SiO$_{2}$ in the amorphous state, one HCl molecule, transition state at a single cell's bottleneck: centre to nearest atom of the empty glass 2.03 Å, ring composition 8 Si and 8 O, shortest guest–glass separation H···O 1.91 Å by r2SCAN+rVV10 (remark: a learned potential made the glass) → harmonic vibrational frequency of the guest's highest mode with the glass atoms frozen 2800 cm⁻¹, 2nd highest harmonic frequency of the guest (host atoms fixed) 560 cm⁻¹, 3rd highest harmonic eigenfrequency of the guest with the glass immobilised 280 cm⁻¹, 4th highest harmonic vibrational wavenumber of the guest in the rigid glass 250 cm⁻¹, 5th highest harmonic vibrational wavenumber of the guest in the rigid glass 170 cm⁻¹
hydrogenated amorphous carbon (a-C:H) with 36% H (modelled as C96H54), one triplet O2 molecule, at one cell's bottleneck, in a ring of 17 C atoms, centred 1.63 Å from the nearest atom of the undisturbed glass, closest contact O to H 1.96 Å, at the transition state by r2SCAN+rVV10 (remark: the glass is a bond-switching model; the search can miss sites where the gas takes an electron or reacts; a lower path may be missing) → harmonic vibrational frequency of the guest's highest mode with the glass atoms frozen 1380 cm⁻¹, 2nd highest harmonic frequency of the guest (host atoms fixed) 330 cm⁻¹, 3rd highest harmonic eigenfrequency of the guest with the glass immobilised 270 cm⁻¹, 4th highest harmonic vibrational wavenumber of the guest in the rigid glass 220 cm⁻¹, 5th highest harmonic vibrational wavenumber of the guest in the rigid glass 200 cm⁻¹
Si$_{32}$P$_{4}$O$_{74}$ model of phosphosilicate glass with one phosphorus atom per eight silicon atoms, one He atom, most stable site in a single supercell, center 2.97 Å from the nearest unperturbed host atom, shortest guest–host distance d(He–O) = 2.98 Å, static by r2SCAN+rVV10 (remark: the glass is a bond-switching model) → harmonic vibrational frequency of the guest's highest mode with the glass atoms frozen 140 cm⁻¹, 2nd highest harmonic frequency of the guest (host atoms fixed) 110 cm⁻¹, 3rd highest harmonic eigenfrequency of the guest with the glass immobilised 70 cm⁻¹
organosilicate glass (SiCOH) with two methyl groups to three Si (modelled as Si27C18O45H54), one NH3 molecule, at one cell's bottleneck, centred 1.74 Å from the nearest atom of the undisturbed glass, closest contact H to H 2.08 Å, at the transition state by r2SCAN+rVV10 (remark: the glass is a bond-switching model; a lower path may be missing; the top is approximate, as no saddle converged) → harmonic vibrational frequency of the guest's highest mode with the glass atoms frozen 3590 cm⁻¹, 2nd highest harmonic frequency of the guest (host atoms fixed) 3560 cm⁻¹, 3rd highest harmonic eigenfrequency of the guest with the glass immobilised 3440 cm⁻¹, 4th highest harmonic vibrational wavenumber of the guest in the rigid glass 1640 cm⁻¹, 5th highest harmonic vibrational wavenumber of the guest in the rigid glass 1640 cm⁻¹, 6th highest harmonic vibrational wavenumber of the guest in the rigid glass 1050 cm⁻¹
a-SiCN:H with 21 at.% H (modeled as Si$_{46}$N$_{32}$C$_{26}$H$_{28}$), one H2O molecule, most stable site in a single supercell, center 2.14 Å from the nearest unperturbed host atom, shortest guest–host distance d(H–N) = 2.00 Å, static by r2SCAN+rVV10 (remark: the glass is a bond-switching model; for the intact gas, which may also react with the glass) → harmonic vibrational frequency of the guest's highest mode with the glass atoms frozen 3800 cm⁻¹, 2nd highest harmonic frequency of the guest (host atoms fixed) 3460 cm⁻¹, 3rd highest harmonic eigenfrequency of the guest with the glass immobilised 1630 cm⁻¹, 4th highest harmonic vibrational wavenumber of the guest in the rigid glass 630 cm⁻¹, 5th highest harmonic vibrational wavenumber of the guest in the rigid glass 440 cm⁻¹, 6th highest harmonic vibrational wavenumber of the guest in the rigid glass 260 cm⁻¹
organosilicate glass (SiCOH) with one methyl group to each Si (modelled as Si22C22O33H66), one Ar atom, at one cell's bottleneck, centred 2.17 Å from the nearest atom of the undisturbed glass, closest contact Ar to H 2.64 Å, at the transition state by r2SCAN+rVV10 (remark: the glass is a bond-switching model) → harmonic vibrational frequency of the guest's highest mode with the glass atoms frozen 140 cm⁻¹, 2nd highest harmonic frequency of the guest (host atoms fixed) 80 cm⁻¹
a-Si:H (10% H, H$_{12}$Si$_{108}$ cell), one Ne atom, at one cell's bottleneck, in a ring of 8 Si atoms, centred 2.29 Å from the nearest atom of the undisturbed glass, closest contact Ne to Si 2.47 Å, at the transition state by r2SCAN+rVV10 (remark: a learned potential made the glass) → harmonic vibrational frequency of the guest's highest mode with the glass atoms frozen 360 cm⁻¹, 2nd highest harmonic frequency of the guest (host atoms fixed) 300 cm⁻¹
hydrogenated amorphous silicon nitride (SiN:H) with 20% H (modelled as Si44N62H26), one NH3 molecule, at one cell's lowest site, centred 2 Å from the nearest atom of the undisturbed glass, closest contact N to H 1.86 Å, at rest by r2SCAN+rVV10 (remark: the glass is a bond-switching model; for the intact gas, which may also react with the glass) → harmonic vibrational frequency of the guest's highest mode with the glass atoms frozen 3540 cm⁻¹, 2nd highest harmonic frequency of the guest (host atoms fixed) 3520 cm⁻¹, 3rd highest harmonic eigenfrequency of the guest with the glass immobilised 3410 cm⁻¹, 4th highest harmonic vibrational wavenumber of the guest in the rigid glass 1640 cm⁻¹, 5th highest harmonic vibrational wavenumber of the guest in the rigid glass 1620 cm⁻¹, 6th highest harmonic vibrational wavenumber of the guest in the rigid glass 1120 cm⁻¹
hydrogenated amorphous SiC with 42 atomic percent hydrogen (simulated as Si$_{40}$C$_{44}$H$_{60}$), one Xe atom, most stable site in a single supercell, center 2.22 Å from the nearest unperturbed host atom, shortest guest–host distance d(Xe–H) = 2.44 Å, static by r2SCAN+rVV10 (remark: the glass is a bond-switching model) → harmonic vibrational frequency of the guest's highest mode with the glass atoms frozen 120 cm⁻¹, 2nd highest harmonic frequency of the guest (host atoms fixed) 70 cm⁻¹, 3rd highest harmonic eigenfrequency of the guest with the glass immobilised 50 cm⁻¹
Si$_{3}$N$_{4}$ in the amorphous state, one Ne atom, most stable site in a single supercell, center 2.43 Å from the nearest unperturbed host atom, shortest guest–host distance d(Ne–N) = 2.50 Å, static by r2SCAN+rVV10 (remark: a learned potential made the glass) → harmonic vibrational frequency of the guest's highest mode with the glass atoms frozen 240 cm⁻¹, 2nd highest harmonic frequency of the guest (host atoms fixed) 180 cm⁻¹, 3rd highest harmonic eigenfrequency of the guest with the glass immobilised 90 cm⁻¹
a-SiCN:H with 39 at.% H (modeled as Si$_{36}$N$_{22}$C$_{28}$H$_{54}$), one CO2 molecule, TS structure at the bottleneck window of one cell, a ring made up of 12 Si, 5 C and 7 N, centered 1.79 Å from the nearest atom of the guest-free glass, shortest contact r(O···H) = 1.99 Å by r2SCAN+rVV10 (remark: the glass is a bond-switching model; for the intact gas, which may also react with the glass) → harmonic vibrational frequency of the guest's highest mode with the glass atoms frozen 2410 cm⁻¹, 2nd highest harmonic frequency of the guest (host atoms fixed) 1350 cm⁻¹, 3rd highest harmonic eigenfrequency of the guest with the glass immobilised 620 cm⁻¹, 4th highest harmonic vibrational wavenumber of the guest in the rigid glass 570 cm⁻¹, 5th highest harmonic vibrational wavenumber of the guest in the rigid glass 280 cm⁻¹, 6th highest harmonic vibrational wavenumber of the guest in the rigid glass 240 cm⁻¹
OSG (SiCOH) with a Si-CH$_{2}$-Si to Si-O-Si ratio of 1:3 (Si$_{32}$C$_{16}$O$_{48}$H$_{32}$ cell), one CH4 molecule, saddle point at one simulation cell's bottleneck, Si11C5O6 ring, centered 1.43 Å from the closest atom of the pristine glass, closest contact H···H = 1.79 Å by r2SCAN+rVV10 (remark: the glass is a bond-switching model) → 7th highest harmonic vibrational wavenumber of the guest in the rigid glass 1360 cm⁻¹, 8th highest harmonic vibrational wavenumber of the guest in the rigid glass 1340 cm⁻¹, 9th highest harmonic vibrational wavenumber of the guest in the rigid glass 1320 cm⁻¹, 10th highest harmonic vibrational wavenumber of the guest in the rigid glass 520 cm⁻¹, 11th highest harmonic vibrational wavenumber of the guest in the rigid glass 320 cm⁻¹, 12th highest harmonic vibrational wavenumber of the guest in the rigid glass 290 cm⁻¹
amorphous AlN, one Ar atom, at one cell's bottleneck, in a ring of 5 Al and 5 N atoms, centred 1.34 Å from the nearest atom of the undisturbed glass, closest contact Ar to Al 2.21 Å, at the transition state by r2SCAN+rVV10 (remark: a learned potential made the glass; bonds of the glass change; a lower path may be missing) → harmonic vibrational frequency of the guest's highest mode with the glass atoms frozen 400 cm⁻¹, 2nd highest harmonic frequency of the guest (host atoms fixed) 220 cm⁻¹
BPSG with an atomic ratio B:P:Si = 3:2:14 (modeled as Si$_{28}$B$_{6}$P$_{4}$O$_{75}$), one CH4 molecule, transition-state geometry, one cell's bottleneck, ring composition 7 Si, 1 B, 3 P, 11 O, center 2.22 Å from the nearest unperturbed host atom, shortest guest–host distance 2.15 Å (H–O) by r2SCAN+rVV10 (remark: the glass is a bond-switching model) → 13th highest harmonic vibrational wavenumber of the guest in the rigid glass 240 cm⁻¹, 14th highest harmonic vibrational wavenumber of the guest in the rigid glass 200 cm⁻¹
amorphous SiBCN containing 8 atomic percent hydrogen (modeled as Si$_{28}$B$_{24}$N$_{54}$C$_{8}$H$_{10}$), one H2O molecule, most stable site in a single supercell, center 1.93 Å from the nearest unperturbed host atom, shortest guest–host distance d(H–N) = 1.58 Å, static by r2SCAN+rVV10 (remark: the glass is a bond-switching model; for the intact gas, which may also react with the glass) → harmonic vibrational frequency of the guest's highest mode with the glass atoms frozen 3510 cm⁻¹, 2nd highest harmonic frequency of the guest (host atoms fixed) 2360 cm⁻¹, 3rd highest harmonic eigenfrequency of the guest with the glass immobilised 1410 cm⁻¹, 4th highest harmonic vibrational wavenumber of the guest in the rigid glass 1030 cm⁻¹, 5th highest harmonic vibrational wavenumber of the guest in the rigid glass 910 cm⁻¹, 6th highest harmonic vibrational wavenumber of the guest in the rigid glass 570 cm⁻¹
amorphous SiOC (9 at.% C, no H, modeled as Si$_{42}$C$_{10}$O$_{64}$), one CH4 molecule, saddle point at the diffusion bottleneck in one simulation cell, ring of 8 Si + 2 C + 6 O, center 1.42 Å from the nearest unperturbed host atom, closest contact d(H–O) = 2.03 Å by r2SCAN+rVV10 (remark: the glass is a bond-switching model) → 7th highest harmonic vibrational wavenumber of the guest in the rigid glass 1440 cm⁻¹, 8th highest harmonic vibrational wavenumber of the guest in the rigid glass 1340 cm⁻¹, 9th highest harmonic vibrational wavenumber of the guest in the rigid glass 1330 cm⁻¹, 10th highest harmonic vibrational wavenumber of the guest in the rigid glass 820 cm⁻¹, 11th highest harmonic vibrational wavenumber of the guest in the rigid glass 620 cm⁻¹, 12th highest harmonic vibrational wavenumber of the guest in the rigid glass 500 cm⁻¹
Si$_{4}$O$_{5}$N$_{2}$ in the amorphous state, one He atom, saddle point at the diffusion bottleneck in one simulation cell, ring of 6 Si + 3 N + 3 O, center 2.04 Å from the nearest unperturbed host atom, closest contact d(He–O) = 2.27 Å by r2SCAN+rVV10 (remark: a learned potential made the glass) → harmonic vibrational frequency of the guest's highest mode with the glass atoms frozen 500 cm⁻¹, 2nd highest harmonic frequency of the guest (host atoms fixed) 250 cm⁻¹
Y$_{2}$O$_{3}$ in the amorphous state, one H2O molecule, most stable site in a single supercell, center 2.21 Å from the nearest unperturbed host atom, shortest guest–host distance d(H–O) = 1.43 Å, static by r2SCAN+rVV10 (remark: a learned potential made the glass; for the intact gas, which may also react with the glass) → 7th highest harmonic vibrational wavenumber of the guest in the rigid glass 430 cm⁻¹, 8th highest harmonic vibrational wavenumber of the guest in the rigid glass 300 cm⁻¹, 9th highest harmonic vibrational wavenumber of the guest in the rigid glass 260 cm⁻¹
organosilicate glass (SiCOH) with CH3/Si = 1/3 (Si$_{30}$C$_{10}$O$_{55}$H$_{30}$ model), one H2O molecule, transition state at a single cell's bottleneck: centre to nearest atom of the empty glass 1.35 Å, ring composition 13 Si and 13 O, shortest guest–glass separation H···O 1.80 Å by r2SCAN+rVV10 (remark: the glass is a bond-switching model; one of the path's saddles is unconfirmed, so the barrier may be too low; a lower path may be missing) → 7th highest harmonic vibrational wavenumber of the guest in the rigid glass 230 cm⁻¹, 8th highest harmonic vibrational wavenumber of the guest in the rigid glass 150 cm⁻¹
non-crystalline sp² BN, one Ar atom, bottleneck in one glass model, ring made of 6 B and 6 N atoms, centred 1.79 Å from the nearest unperturbed host atom, closest guest–host contact Ar–B at 2.42 Å, transition-state structure by r2SCAN+rVV10 (remark: the glass is a bond-switching model) → harmonic vibrational frequency of the guest's highest mode with the glass atoms frozen 390 cm⁻¹, 2nd highest harmonic frequency of the guest (host atoms fixed) 290 cm⁻¹
TiO$_{2}$ in the amorphous state, one He atom, transition state at a single cell's bottleneck: centre to nearest atom of the empty glass 1.34 Å, ring composition 6 Ti and 6 O, shortest guest–glass separation He···O 2.02 Å by r2SCAN+rVV10 (remark: a learned potential made the glass; bonds of the glass change) → harmonic vibrational frequency of the guest's highest mode with the glass atoms frozen 680 cm⁻¹, 2nd highest harmonic frequency of the guest (host atoms fixed) 400 cm⁻¹
fluorinated silicate glass (SiOF) containing 7 at.% F (Si$_{36}$F$_{8}$O$_{68}$ cell), one NO molecule, at one cell's bottleneck, in a ring of 7 Si and 7 O atoms, centred 2.09 Å from the nearest atom of the undisturbed glass, closest contact O to O 2.61 Å, at the transition state by r2SCAN+rVV10 (remark: the glass is a bond-switching model; the search can miss sites where the gas takes an electron or reacts) → harmonic vibrational frequency of the guest's highest mode with the glass atoms frozen 1980 cm⁻¹, 2nd highest harmonic frequency of the guest (host atoms fixed) 260 cm⁻¹, 3rd highest harmonic eigenfrequency of the guest with the glass immobilised 200 cm⁻¹, 4th highest harmonic vibrational wavenumber of the guest in the rigid glass 180 cm⁻¹, 5th highest harmonic vibrational wavenumber of the guest in the rigid glass 160 cm⁻¹
amorphous Al2O3, one H2O molecule, at one cell's lowest site, centred 2.35 Å from the nearest atom of the undisturbed glass, closest contact H to O 1.59 Å, at rest by r2SCAN+rVV10 (remark: a learned potential made the glass; bonds of the glass change; for the intact gas, which may also react with the glass) → harmonic vibrational frequency of the guest's highest mode with the glass atoms frozen 3070 cm⁻¹, 2nd highest harmonic frequency of the guest (host atoms fixed) 2710 cm⁻¹, 3rd highest harmonic eigenfrequency of the guest with the glass immobilised 1600 cm⁻¹, 4th highest harmonic vibrational wavenumber of the guest in the rigid glass 1040 cm⁻¹, 5th highest harmonic vibrational wavenumber of the guest in the rigid glass 980 cm⁻¹, 6th highest harmonic vibrational wavenumber of the guest in the rigid glass 810 cm⁻¹
amorphous SiO$_{2}$ containing one OH for every six silicon atoms (simulated as Si$_{36}$O$_{75}$H$_{6}$), one NH3 molecule, transition state at a single cell's bottleneck: centre to nearest atom of the empty glass 2.21 Å, ring composition 10 Si and 10 O, shortest guest–glass separation H···O 2.02 Å by r2SCAN+rVV10 (remark: the glass is a bond-switching model; a lower path may be missing) → harmonic vibrational frequency of the guest's highest mode with the glass atoms frozen 3600 cm⁻¹, 2nd highest harmonic frequency of the guest (host atoms fixed) 3570 cm⁻¹, 3rd highest harmonic eigenfrequency of the guest with the glass immobilised 3480 cm⁻¹, 4th highest harmonic vibrational wavenumber of the guest in the rigid glass 1690 cm⁻¹, 5th highest harmonic vibrational wavenumber of the guest in the rigid glass 1650 cm⁻¹, 6th highest harmonic vibrational wavenumber of the guest in the rigid glass 1170 cm⁻¹